Computed values

Calculations on rock-salt InN (Fm-3m, cubic) with PBEsol yield a Hill-averaged shear modulus GH of 104.7 GPa, a VRH-averaged elastic modulus E of 263.0 GPa, an elastic constant C11 of 286.4 GPa, an elastic constant C12 of 125.9 GPa, an elastic constant C44 of 125.1 GPa and a ν_VRH of 0.256.

As measured, CsBr (Pm-3m) has a band gap of 7.3 eV (CsCl type, mostly low-temperature values). With HSE06@PBE, we obtain for B2 CsBr a computed band gap of 5.53 eV.

Experiment gives BiAlO3 (perovskite, R3c) at ambient pressure a density of 8.201 g/cm³ (from unit-cell volume). With PBEsol, we obtain for rhombohedral BiAlO3 (R3m, rhombohedral) (P = 7.5 GPa) a unit-cell parameter a of 5.276 Å, a c lattice constant of 6.567 Å, a ρ of 8.934 g/cc, an average nearest-neighbour interatomic distance of 1.933 Å, a minimum distance from Bi to its nearest neighbors of 2.298 Å and a distance from Bi to its farthest first-shell neighbor of 2.298 Å.

With PBE, we obtain for monoclinic IrCo2Pt (C2/m, monoclinic) (+1% biaxial strain parallel to (001)) a D(E) averaged from about 0.2 eV below to about 0.2 eV above EF of 1.163 states/eV per atom, an average Fermi velocity of 3.238 10⁵ m/s, a spin polarisation of the electronic states near the Fermi level of -39.30 % and a maximum site-projected spin moment of 1.897 μB.

With PBEsol, we obtain for Zn4SeS3 (P-43m) a computed lowest direct band-gap energy E_dir of 1.789 eV.

With PBE+D3(BJ), we obtain for InGaSSe (P3m1) (+3.6% biaxial strain in the (0001) plane, other dimensions held) (remark: without LO-TO splitting) a highest optical phonon frequency at Γ of 278 cm-1.

With GW (G0W0@PBE), we obtain for trigonal HfZrS4 (P-3m1, trigonal) (-2.4% strain along [1-100], no Poisson relaxation) a computed lowest direct band-gap energy E_dir of 2.313 eV.

In experiments on NbN (phase not stated), the formation enthalpy is -56.2 kcal/mol (298 K). Calculations on delta′-NbN (initial structure: P63/mmc) with PBE yield an enthalpy of formation of -1.11 eV/atom.

Calculations on trigonal Ge5Sn7 (P3m1, trigonal) with PBE yield an enthalpy of formation of 0.06 eV/atom.

As measured, ZnO (F-43m) has a band gap of 3.27 eV (zinc blende). With r2SCAN, we obtain for ZnO (F-43m) a computed lowest direct band-gap energy E_dir of 1.127 eV.

With PET-OMAD-S (machine-learned potential), we obtain for orthorhombic HfZr2TiN4 (Imma, orthorhombic) (ordered Imma structure with 62% unlike-atom pairs) an average volume per atom of 11.1 Å³ per atom.

With HSE06@PBE, we obtain for tetragonal LiNaBr2 (P4/mmm, tetragonal) a computed band gap of 3.92 eV.

Calculations on TiW3 (C2/m) (+2% uniaxial strain along [010]) with EAM (force field) yield an average volume per atom of 16.4 Å³ per atom.

With GFN1-xTB (tight binding), we obtain for body-centered tetragonal Sn (I4/mmm, tetragonal) (-1.2% biaxial strain parallel to (110)) (remark: doubtful: it relaxed to a cell whose proportions differ from the given one's by over 8%) a strain energy Es of 4.789 meV/atom and an average in-plane stress (tensile positive) of -2.514 GPa.

With PET-OMat-S (machine-learned potential), we obtain for cubic PtSiC (F-43m, cubic) an average volume per atom of 13.7 Å³ per atom.

With GW (G0W0@LDA), we obtain for trigonal SiGe (P3m1, trigonal) (+1% biaxial strain parallel to (10-10)) a computed lowest direct band-gap energy E_dir of 1.154 eV.